DFT results

## copper(I) oxide (Cu2O) (Pn-3m), (111) face
r2SCAN meta-GGA results
surface energy: 0.83 J/m2

## (221)-oriented Ti3GaC4 surface (Pm-3m)
r2SCAN meta-GGA results
surface energy: 1.37 J/m2

## InGa7As8 (F-43m), (110) surface
r2SCAN meta-GGA results
surface energy: 0.68 J/m2

## (0001)-oriented KZn2(BO3)Br2 surface (R32), alternative termination
r2SCAN meta-GGA results
remark: may be polar
surface energy: 1.06 J/m2

## Nb3Ir (Pm-3n), (110) surface
r2SCAN meta-GGA results
surface energy: 2.92 J/m2

## (010)-oriented CaAsP2 surface (P-1)
r2SCAN meta-GGA results
surface energy: 0.44 J/m2

## (001)-oriented ZrTi3Ge2 surface (I4mm)
r2SCAN meta-GGA results
surface energy: 1.60 J/m2

## Nb5GaSb2 (I4/mcm), (211) surface
r2SCAN meta-GGA results
surface energy: 1.78 J/m2

## lithium ditungstate (Li2W2O7) (P-1), (001) face
r2SCAN meta-GGA results
surface energy: 0.36 J/m2

## (001)-oriented BiCuTe2 surface (Pnma)
r2SCAN+rVV10 results
surface energy: 0.28 J/m2

## (011)-oriented BaSrMgAs2 surface (Cmc21)
r2SCAN+rVV10 results
surface energy: 0.82 J/m2

## (100)-oriented GaAlN2 surface (Pna21)
r2SCAN+rVV10 results
surface energy: 2.35 J/m2

## (310)-oriented KPd2Pb2 surface (C2/m)
r2SCAN meta-GGA results
surface energy: 0.48 J/m2

## (103)-oriented Cu6ZnFe2Si3S12 surface (I-4)
r2SCAN meta-GGA results
remark: may be polar
surface energy: 0.56 J/m2

## (210)-oriented MgHg3S4 surface (P-43m)
r2SCAN meta-GGA results
surface energy: 0.33 J/m2

## (001)-oriented CaBi4S7 surface (C2/m)
r2SCAN+rVV10 results
surface energy: 0.31 J/m2

## (40-1)-oriented TiW4 surface (C2/m)
r2SCAN meta-GGA results
surface energy: 3.16 J/m2

## (11-20)-oriented HgAlSbTe surface (R3m)
r2SCAN+rVV10 results
surface energy: 0.46 J/m2

## (010)-oriented PdGe2 surface (Pnnm)
r2SCAN+rVV10 results
surface energy: 1.16 J/m2

## CaCuGe2 (Cmcm), (131) surface
r2SCAN meta-GGA results
surface energy: 0.77 J/m2

## (001)-oriented LiCa3Ga3 surface (C2/m)
r2SCAN meta-GGA results
surface energy: 0.72 J/m2

## (100)-oriented orthorhombic zinc silicon nitride surface
r2SCAN meta-GGA results
surface energy: 2.14 J/m2

## Mg5Se4S (Cmc21), (110) surface
r2SCAN meta-GGA results
surface energy: 0.54 J/m2

## nickel metavanadate (NiV2O6) (C2/c), (100) face
r2SCAN+U results
surface energy: 0.60 J/m2